Relaxed structures from a DFT study of SiH2Cl2 adsorbed on bare α-Al2O3(1-102)

They can include metastable forms and reference structures, such as a clean host or a free molecule. Learned potentials proposed many of the starting structures, and made any amorphous part.

A slab (Al60Cl2H2O90Si), relaxed in r2SCAN+rVV10 with the first 50 atoms held:
155
Lattice="10.7983 0 0 0.6738 11.2722 0 0 0 30" pbc="T T F"
O 1.942 0.214 5
O 6.597 0.615 5
O 8.556 2.468 5
O 2.412 2.869 5
O 4.371 4.723 5
O 9.026 5.123 5
O 10.985 6.977 5
O 4.841 7.378 5
O 6.8 9.231 5
O 0.657 9.632 5
Al 8.32 0.701 5.405
Al 1.066 1.7 5.405
Al 4.136 2.955 5.405
Al 7.68 3.955 5.405
Al 10.749 5.21 5.405
Al 3.495 6.209 5.405
Al 6.565 7.464 5.405
Al 10.109 8.464 5.405
Al 2.38 9.719 5.405
Al 5.924 10.718 5.405
O 10.227 0.906 5.92
O 4.373 1.151 5.92
O 6.042 3.16 5.92
O 10.987 3.405 5.92
O 1.858 5.415 5.92
O 6.802 5.66 5.92
O 8.472 7.669 5.92
O 2.618 7.914 5.92
O 4.287 9.924 5.92
O 9.231 10.169 5.92
Al 2.884 0.315 6.686
Al 6.163 1.457 6.686
Al 9.498 2.569 6.686
Al 1.978 3.712 6.686
Al 5.314 4.824 6.686
Al 8.592 5.966 6.686
Al 1.129 7.078 6.686
Al 4.408 8.221 6.686
Al 7.743 9.333 6.686
Al 11.021 10.475 6.686
O 7.975 1.323 7.135
O 1.775 1.754 7.135
O 3.791 3.577 7.135
O 8.389 4.008 7.135
O 10.404 5.831 7.135
O 4.204 6.263 7.135
O 6.22 8.086 7.135
O 10.818 8.517 7.135
O 2.035 10.34 7.135
O 6.633 10.772 7.135
O 5.49 1.724 8.411
O 10.091 2.149 8.415
O 1.3 3.975 8.412
O 5.912 4.405 8.411
O 7.919 6.239 8.411
O 1.724 6.658 8.409
O 3.732 8.49 8.41
O 8.337 8.92 8.414
O 10.344 10.744 8.412
O 4.153 11.169 8.41
Al 8.594 0.926 8.806
Al 1.103 2.051 8.804
Al 4.41 3.178 8.802
Al 7.723 4.307 8.806
Al 11.021 5.432 8.804
Al 3.533 6.559 8.802
Al 6.842 7.7 8.805
Al 10.144 8.818 8.803
Al 2.652 9.944 8.803
Al 5.963 11.07 8.8
O 7.098 0.099 9.513
O 1.233 0.345 9.499
O 2.913 2.347 9.497
O 7.846 2.598 9.508
O 9.526 4.6 9.498
O 3.664 4.85 9.494
O 5.343 6.863 9.49
O 10.277 7.109 9.495
O 1.156 9.113 9.495
O 6.096 9.37 9.51
Al 3.034 0.642 10.193
Al 6.356 1.765 10.198
Al 9.656 2.891 10.2
Al 2.164 4.017 10.19
Al 5.472 5.158 10.181
Al 8.781 6.285 10.187
Al 1.284 7.405 10.186
Al 4.594 8.531 10.186
Al 7.9 9.667 10.223
Al 11.209 10.785 10.194
O 4.85 0.542 10.566
O 9.45 0.966 10.59
O 0.667 2.788 10.588
O 5.276 3.218 10.58
O 7.281 5.061 10.571
O 1.088 5.473 10.579
O 3.091 7.306 10.573
O 7.704 7.744 10.588
O 9.712 9.559 10.583
O 3.519 9.99 10.58
O 4.79 5.454 11.841
O 5.209 8.135 11.848
O 2.392 0.932 11.876
O 6.944 1.342 11.912
O 8.974 3.188 11.862
O 2.783 3.618 11.857
O 9.4 5.875 11.856
O 0.619 7.696 11.855
O 7.258 9.976 11.92
O 1.032 10.392 11.858
Al 5.444 0.11 12.253
Al 8.774 1.21 12.325
Al 1.275 2.358 12.32
Al 4.582 3.492 12.289
Al 7.894 4.658 12.288
Al 0.416 5.737 12.307
Al 3.686 6.887 12.295
Al 7.018 8.017 12.314
Al 10.316 9.14 12.303
Al 2.843 10.268 12.308
O 6.389 3.846 13.019
O 10.572 1.538 13.085
O 4.752 1.761 13.065
O 0.538 4.033 13.073
O 2.205 6.045 13.066
O 7.151 6.305 13.067
O 8.832 8.279 13.072
O 2.965 8.556 13.064
O 4.663 10.562 13.07
O 9.583 10.793 13.077
Al 6.601 2.14 13.588
Al 9.698 3.24 13.582
Al 2.443 4.241 13.591
Al 5.51 5.513 13.566
Al 9.059 6.494 13.599
Al 1.33 7.747 13.587
Al 4.853 8.747 13.582
Al 0.681 10.997 13.602
Al 3.105 0.972 13.658
Al 8.05 9.87 13.772
O 8.338 2.071 13.988
O 2.22 2.474 13.998
O 4.175 4.322 13.972
O 8.816 4.725 13.987
O 10.784 6.573 13.989
O 4.618 6.98 13.979
O 6.564 8.82 13.974
O 11.255 9.228 13.982
O 2.409 11.083 13.994
O 6.467 0.21 14.142
H 6.035 2.152 15.314
Si 6.297 0.657 15.731
Cl 8.469 9.937 16.025
Cl 4.329 0.15 16.194
H 7 1.021 16.963

A slab (Al60Cl2H2O90Si), relaxed in r2SCAN+rVV10 with the first 50 atoms held:
155
Lattice="10.7983 0 0 0.6738 11.2722 0 0 0 30" pbc="T T F"
O 1.942 0.214 5
O 6.597 0.615 5
O 8.556 2.468 5
O 2.412 2.869 5
O 4.371 4.723 5
O 9.026 5.123 5
O 10.985 6.977 5
O 4.841 7.378 5
O 6.8 9.231 5
O 0.657 9.632 5
Al 8.32 0.701 5.405
Al 1.066 1.7 5.405
Al 4.136 2.955 5.405
Al 7.68 3.955 5.405
Al 10.749 5.21 5.405
Al 3.495 6.209 5.405
Al 6.565 7.464 5.405
Al 10.109 8.464 5.405
Al 2.38 9.719 5.405
Al 5.924 10.718 5.405
O 10.227 0.906 5.92
O 4.373 1.151 5.92
O 6.042 3.16 5.92
O 10.987 3.405 5.92
O 1.858 5.415 5.92
O 6.802 5.66 5.92
O 8.472 7.669 5.92
O 2.618 7.914 5.92
O 4.287 9.924 5.92
O 9.231 10.169 5.92
Al 2.884 0.315 6.686
Al 6.163 1.457 6.686
Al 9.498 2.569 6.686
Al 1.978 3.712 6.686
Al 5.314 4.824 6.686
Al 8.592 5.966 6.686
Al 1.129 7.078 6.686
Al 4.408 8.221 6.686
Al 7.743 9.333 6.686
Al 11.021 10.475 6.686
O 7.975 1.323 7.135
O 1.775 1.754 7.135
O 3.791 3.577 7.135
O 8.389 4.008 7.135
O 10.404 5.831 7.135
O 4.204 6.263 7.135
O 6.22 8.086 7.135
O 10.818 8.517 7.135
O 2.035 10.34 7.135
O 6.633 10.772 7.135
O 5.488 1.727 8.41
O 10.091 2.157 8.412
O 1.301 3.981 8.412
O 5.91 4.406 8.41
O 7.919 6.231 8.412
O 1.72 6.659 8.414
O 3.73 8.485 8.411
O 8.341 8.914 8.412
O 10.347 10.747 8.411
O 4.154 11.167 8.409
Al 8.599 0.938 8.806
Al 1.099 2.054 8.803
Al 4.407 3.18 8.803
Al 7.719 4.306 8.799
Al 11.021 5.435 8.806
Al 3.531 6.56 8.803
Al 6.84 7.687 8.802
Al 10.152 8.816 8.806
Al 2.651 9.941 8.804
Al 5.963 11.07 8.802
O 7.099 0.1 9.49
O 1.234 0.344 9.493
O 2.911 2.35 9.494
O 7.851 2.608 9.508
O 9.525 4.608 9.517
O 3.663 4.855 9.497
O 5.343 6.857 9.496
O 10.271 7.105 9.511
O 1.155 9.109 9.498
O 6.095 9.359 9.495
Al 3.039 0.642 10.183
Al 6.353 1.768 10.189
Al 9.654 2.903 10.227
Al 2.165 4.022 10.191
Al 5.462 5.15 10.19
Al 8.783 6.27 10.204
Al 1.285 7.401 10.198
Al 4.595 8.527 10.187
Al 7.903 9.668 10.181
Al 11.209 10.796 10.188
O 4.85 0.542 10.573
O 9.461 0.983 10.588
O 0.669 2.795 10.58
O 5.273 3.226 10.58
O 7.278 5.051 10.571
O 1.079 5.476 10.587
O 3.095 7.298 10.584
O 7.708 7.725 10.584
O 9.71 9.571 10.574
O 3.516 9.981 10.576
O 2.369 0.93 11.848
O 7.225 9.962 11.842
O 6.978 1.371 11.852
O 9.008 3.199 11.923
O 2.784 3.639 11.854
O 4.819 5.448 11.87
O 9.368 5.83 11.929
O 0.601 7.698 11.857
O 5.214 8.129 11.854
O 1.026 10.384 11.858
Al 7.88 4.595 12.248
Al 5.44 0.118 12.292
Al 8.797 1.284 12.328
Al 1.265 2.378 12.302
Al 4.587 3.499 12.305
Al 0.408 5.712 12.322
Al 3.695 6.875 12.314
Al 7.014 8.008 12.292
Al 10.325 9.172 12.29
Al 2.839 10.246 12.302
O 8.822 8.352 13.03
O 10.582 1.513 13.076
O 4.724 1.788 13.055
O 6.412 3.793 13.058
O 0.529 4.032 13.071
O 2.201 6.048 13.083
O 7.189 6.284 13.08
O 2.963 8.542 13.066
O 4.634 10.553 13.059
O 9.579 10.825 13.078
Al 3.084 0.979 13.576
Al 6.608 1.974 13.566
Al 2.426 4.232 13.61
Al 5.519 5.492 13.629
Al 9.048 6.642 13.59
Al 1.323 7.744 13.579
Al 4.87 8.755 13.585
Al 7.944 10.027 13.567
Al 0.69 11.004 13.611
Al 9.859 3.095 13.9
O 6.372 0.218 13.98
O 8.311 2.092 14.023
O 2.225 2.462 13.954
O 4.163 4.322 13.988
O 10.764 6.569 13.975
O 4.644 6.99 13.993
O 6.602 8.839 13.97
O 11.244 9.231 13.989
O 2.418 11.077 13.984
O 8.767 4.713 14.206
H 6.454 4.998 15.36
Si 7.931 4.878 15.606
Cl 10.633 3.055 15.954
Cl 8.423 6.826 16.134
H 8.131 3.934 16.7
